a-In–Ga–Zn–O with cation ratio In:Ga:Zn = 2:1:3, Zn atom (neighbours O at 1.90, 2.01, 2.01 and 2.07 Å; nearest metal Zn at 2.96 Å; 4.96 Å from the defect) at an O vacancy (charge +1; the missing O was bonded to 2 In and 2 Zn; nearest metals Zn at 2.0 Å, In at 2.1 Å, In at 2.4 Å, Zn at 2.8 Å and In at 3.4 Å) / LAK on r2SCAN geometries (remark: not checked against measurements; a learned potential made the glass; it may ionize in a larger cell; the isotropic part lacks core polarization; this form is never the stable one in HSE06) / isotropic ⁶⁷Zn hyperfine coupling: 22.4 MHz / principal ⁶⁷Zn hyperfine value (smallest in size): 21.6 MHz / principal ⁶⁷Zn hyperfine value (middle in size): 21.7 MHz / principal ⁶⁷Zn hyperfine value (largest in size): 23.8 MHz
amorphous In-Zn oxide (In:Zn = 1:3), Zn atom (neighbours O at 1.97, 2.02, 2.03 and 2.03 Å; nearest metal Zn at 2.69 Å; 5.11 Å from the defect) at an O vacancy (charge +1; the missing O was bonded to 1 In and 3 Zn; nearest metals Zn at 1.9 Å, Zn at 2.0 Å, Zn at 2.1 Å, In at 2.2 Å and Zn at 3.1 Å) / LAK on r2SCAN geometries (remark: not checked against measurements; a learned potential made the glass; it may ionize in a larger cell; the isotropic part lacks core polarization; this form is never the stable one in HSE06) / isotropic ⁶⁷Zn hyperfine coupling: 9.8 MHz / principal ⁶⁷Zn hyperfine value (smallest in size): 9.2 MHz / principal ⁶⁷Zn hyperfine value (middle in size): 9.4 MHz / principal ⁶⁷Zn hyperfine value (largest in size): 10.7 MHz
amorphous InGaZnO4, Zn atom (neighbours O at 1.90, 1.94, 2.10 and 2.17 Å; nearest metal Zn at 2.65 Å; 2.21 Å from the defect) at an O vacancy (charge +1; the missing O was bonded to 1 In, 1 Ga and 2 Zn; nearest metals Ga at 1.9 Å, Zn at 2.2 Å, Zn at 2.3 Å, In at 2.5 Å and Zn at 3.3 Å) / LAK on r2SCAN geometries (remark: not checked against measurements; a learned potential made the glass; it may ionize in a larger cell; the isotropic part lacks core polarization; this form is never the stable one in HSE06) / isotropic ⁶⁷Zn hyperfine coupling: 8.8 MHz / principal ⁶⁷Zn hyperfine value (smallest in size): 5.6 MHz / principal ⁶⁷Zn hyperfine value (middle in size): 9.1 MHz / principal ⁶⁷Zn hyperfine value (largest in size): 11.6 MHz
a-In–Ga–Zn–O with cation ratio In:Ga:Zn = 1:1:4, Zn atom (neighbours O at 1.88, 1.98, 2.00 and 2.01 Å; nearest metal Ga at 2.92 Å; 2.54 Å from the defect) at an O vacancy holding two H (charge +1; as two H on metals; the missing O was bonded to 1 In and 3 Zn; nearest metals Zn at 1.8 Å, Zn at 1.9 Å, Zn at 2.1 Å, In at 2.6 Å and Ga at 3.2 Å) / HSE06 on r2SCAN geometries (remark: a learned potential made the glass; the isotropic part lacks core polarization; this form is never the stable one in HSE06) / isotropic ⁶⁷Zn hyperfine coupling: -6.6 MHz / principal ⁶⁷Zn hyperfine value (smallest in size): -6.3 MHz / principal ⁶⁷Zn hyperfine value (middle in size): -6.7 MHz / principal ⁶⁷Zn hyperfine value (largest in size): -6.9 MHz